Within r2SCAN with HSE06 band edges, Ge vacancy in Ga2GeO5 (Cmcm) is found to have a no. of unpaired electrons for defect charge +1 of 1, a no. of unpaired electrons for defect charge 0 of 2, a no. of unpaired electrons for defect charge -1 of 1, a no. of unpaired electrons for defect charge -2 of 0.00, a no. of unpaired electrons for defect charge -3 of 1 and a no. of unpaired electrons for defect charge -4 of 0.00.
Within r2SCAN+U+rVV10, MnGeI4 (C2/m) is found to have a monolayer electron affinity χ of 3.28 eV, an overall nucleus-to-nucleus thickness of the 2D sheet of 3.44 Å, a layer strain upon isolation from the bulk of 0.0 %, a bulk interlayer spacing of 6.86 Å and a closest atomic contact between neighboring layers of 4.17 Å.
TcAl6(0 0 1) (Cmcm) (outermost layer a half-occupied layer of Al, subsurface Al) was studied in r2SCAN meta-GGA, where its mean of the two principal surface stresses (tension positive) equals 0.6 N/m.
ordered HgGeAs1.5P0.5(1 1 0) (C2) (outermost layer a half-occupied layer of As, subsurface Hg) was studied in r2SCAN+rVV10, where its mean specific surface energy equals 0.67 J/m² and its mean tensile surface stress averaged over in-plane directions equals 1.6 N/m.
Within HSE06 hybrid DFT, the (Cl_O + Ge_Zr) complex in monoclinic zirconia (remark: Cl_O–Ge_Zr(+5) may not be converged; the host may rearrange around Cl_O–Ge_Zr(+5); the host may rearrange around Cl_O(+3)) is found to have an E_bind (Cl_O^+3 + Ge_Zr^+1 + h⁺ -> (Cl_O-Ge_Zr)^+5, positive = bound) of 1.05 eV.
Sr on Ag's site in Ag2Al2TeSe3 (C2) (in the growth that favours it most) was studied in r2SCAN+rVV10 with HSE06 band edges, where its formation energy E_f of the defect with charge +1 for a Fermi level at the top of the valence band equals 0.33 eV, its formation energy E_f of the defect with charge 0 for a Fermi level at the top of the valence band equals 2.49 eV and its formation energy E_f of the defect with charge -1 for a Fermi level at the top of the valence band equals 5.38 eV.
A Ti_Zn center in zinc orthotitanate (P4322) (site 4a at 0 0.24 0) was studied in r2SCAN with HSE06 band edges (remark: further charges may be stable), where its no. of unpaired electrons for defect charge +2 equals 0.00 and its no. of unpaired electrons for defect charge +1 equals 1.
The (0001) surface of kotulskite (PdTe) (P63/mmc) (ending in half a plane of Te over Pd) was studied in r2SCAN meta-GGA, where its mean of the two principal surface stresses (tension positive) equals 1.5 N/m.
Within r2SCAN meta-GGA, ordered Cd0.5Zn0.5GeP2(1 1 0) (I-4) (outermost layer P, subsurface ZnGe and, on the other side, outermost layer CdGeP2, subsurface P) is found to have a mean specific surface energy of 0.79 J/m², a depth of empty surface states below the conduction band minimum of 0.48 eV and a mean tensile surface stress averaged over in-plane directions of 0.8 N/m.
A V_S center in Sb2SeS2 (R-3m) (in the growth that favours it most) was studied in r2SCAN+rVV10 with HSE06 band edges (remark: further charges may be stable), where its formation energy E_f of the defect with charge +2 for a Fermi level at the top of the valence band equals -1.22 eV and its formation energy E_f of the defect with charge 0 for a Fermi level at the top of the valence band equals 0.34 eV.
Within r2SCAN meta-GGA, 3R-calcium digermanide(0001) (outermost layer a half-occupied layer of Ca, subsurface Ge) is found to have a surface energy σ of 1.12 J/m².
N on S's site in Dy2ZnS4 (Pnma) (site 4c at 0.41 0.25 0.27, in the growth that favours it most) was studied in r2SCAN with HSE06 band edges, where its formation energy with the Fermi level at midgap equals 1.04 eV.
Within r2SCAN meta-GGA, a dilute Rh solute in Zr3RuO (Cmcm) (remark: it replaces Ru) is found to have an E_sol at the solubility limit of -0.21 eV and a ΔV of -0.3 Å³ per solute atom.
Zn on S's site in Mg3ZnS4 (P-43m) (in the growth that favours it most) was studied in r2SCAN with HSE06 band edges (remark: further charges may be stable), where its formation energy E_f of the defect with charge +3 for a Fermi level at the top of the valence band equals -1.82 eV, its formation energy E_f of the defect with charge +2 for a Fermi level at the top of the valence band equals -1.20 eV, its formation energy E_f of the defect with charge +1 for a Fermi level at the top of the valence band equals 1.19 eV, its formation energy E_f of the defect with charge 0 for a Fermi level at the top of the valence band equals 3.93 eV, its formation energy E_f of the defect with charge -1 for a Fermi level at the top of the valence band equals 7.70 eV and its formation energy E_f of the defect with charge -2 for a Fermi level at the top of the valence band equals 12.25 eV.
Within r2SCAN+rVV10 with HSE06 band edges, a N_Se center in ordered Cd0.75Zn0.25Se (P-43m) (in the growth that favours it most) (remark: further charges may be stable) is found to have a formation energy E_f of the defect with charge +3 for a Fermi level at the top of the valence band of 4.15 eV, a formation energy E_f of the defect with charge +2 for a Fermi level at the top of the valence band of 3.78 eV, a formation energy E_f of the defect with charge +1 for a Fermi level at the top of the valence band of 3.67 eV, a formation energy E_f of the defect with charge 0 for a Fermi level at the top of the valence band of 3.32 eV and a formation energy E_f of the defect with charge -1 for a Fermi level at the top of the valence band of 3.53 eV.
YCuO3(1 0 0) (Pbcm) (outermost layer YO2, subsurface O) was studied in r2SCAN meta-GGA, where its surface energy σ equals 1.07 J/m².